DFT (PBEsol) run on InGaSe₂ [Pmn2₁, no. 31] finished: calculated smallest direct gap = 1.199 eV
hybrid DFT (HSE06) run on SrCa₂O₃ [P3̄m1, no. 164] finished: calculated smallest direct gap = 5.281 eV
DFT (r2SCAN) run on SnPS3 [R-3], -3% uniaxial strain along [11-20], other dimensions held finished: calculated smallest direct gap = 1.960 eV
hybrid DFT (HSE06) run on Zr2SSeTe2 [R3m] finished: calculated smallest direct gap = 1.255 eV
WC run on AlPbO₃ [P3̄1m, no. 162] finished: calculated smallest direct gap = 0.188 eV
optB88-vdW run on La2S2Se [Immm] finished: calculated smallest direct gap = 2.203 eV
HSE12s run on Ag₂InScSe₃S [P1, no. 1] finished: calculated smallest direct gap = 2.393 eV
hybrid DFT (HSE06) run on KNa₂LaI₆ [R3, no. 146], +1.5% biaxial strain in the (0001) plane finished: calculated smallest direct gap = 4.588 eV